Simulation summary

| formula | symmetry | method | ρ(300 K) for 8 nm × 8 nm wire [uOhm cm] |
|---|---|---|---|
| Zr₂N | I4₁/amd, No. 141 | DFT-PBEsol | 56.9 |
| LuAg4In | F-43m | DFT-PBEsol | 101.4 |
| ordered K₀.₅Li₀.₅Bi | P4/mmm, No. 123 | DFT-PBEsol | 23.9 |
| YMgCd₂ | Fm3̄m, No. 225 | DFT-PBEsol | 23.7 |
| TiMoB₄ | P6/mmm, No. 191 | DFT-PBEsol | 21.4 |
| PbThSe | P4/nmm | DFT-PBEsol | 29.2 |
| CaCu5-type SrPt₅ | - | DFT-PBEsol | 17.1 |
| PdAl₂ | Fm3̄m, No. 225 | DFT-PBEsol | 15.1 |
| LiTcGa₂ | I4/mmm, No. 139 | DFT-PBEsol | 43.8 |
| Hf2CN | R-3m | DFT-PBEsol | 24.0 |
| ScSn | I41/amd | DFT-PBEsol | 54.3 |
| BaCd₂GeSi | I4mm, No. 107 | DFT-PBEsol | 72.4 |
| RbRhAs | P4/nmm, No. 129 | DFT-PBEsol | 44.0 |
| LiPt2In | P4/mmm | DFT-PBEsol | 12.9 |
| Zr₂InC MAX phase | - | DFT-PBEsol | 21.4 |
| Li₂AuIn | F4̄3m, No. 216 | DFT-PBEsol | 20.9 |
| NaYbIn₄ | P6̄m2, No. 187 | DFT-PBEsol | 36.8 |
| RhHg₂ | P4/mmm, No. 123 | DFT-PBEsol | 20.1 |
| NaNiCuP2 | I-4m2 | DFT-PBEsol | 22.7 |
| Zr₂B₂S | P6̄m2, No. 187 | DFT-PBEsol | 39.8 |
| WSi | P2₁3, No. 198 | DFT-PBEsol | 75.1 |
| KRh₂P₂ | I4/mmm, No. 139 | DFT-PBEsol | 28.3 |
| Os2Au3Al3 | P4/mmm | DFT-PBEsol | 19.0 |
| SrRh2Ge2 | I4/mmm | DFT-PBEsol | 23.3 |